Calculated properties

Crystal & Symmetry & Case & Functional & Remark & Result \\
\hline
hexagonal SiC & #186 & W_Si at the Si core of the basal-plane 30° Shockley partial dislocation, 4H polytype, Burgers vector 1/3⟨1-100⟩, line along ⟨11-20⟩, glide plane (0001), core structure: glide set, with its core atoms paired along the line, one defect per 12.3 Å of line & DFT-r2SCAN & - & W nearest-neighbour distance at the dislocation core (q = +1) 2.01 Å; net atomic charge of W at the dislocation core from Löwdin population analysis, charge state +1 1.20 e; Hirshfeld magnetic moment of W at the dislocation core in charge state +1 0.67 Bohr magnetons; core-centre distance of the minimum-energy site, charge +1 2.7 Å; excess Voronoi volume, in the undecorated dislocation core, of the lowest-energy site for defect charge +1 4.3 % \\
an extra W atom in amorphous HfAl2O5 & - & charge 0, mean over cells' lowest sites & DFT-r2SCAN & this method missed its lab check; a learned potential made the glass & nearest-neighbor distance of W 2.00 Å \\
cubic Pt & #225 & W solute substituting for Pt at the 60° dislocation with Burgers vector 1/2⟨110⟩, b = 1/2⟨110⟩, ξ ∥ ⟨110⟩, (111) glide plane, defect repeated periodically every 8.3 Å along the line & DFT-PBEsol & - & nearest-neighbor distance of W at the dislocation core 2.66 Å; Löwdin atomic charge of W at the dislocation core 0.28 e; distance r from the core center, most stable site 4.8 Å; excess Voronoi volume of its most stable site in the clean dislocation core 2.7 % \\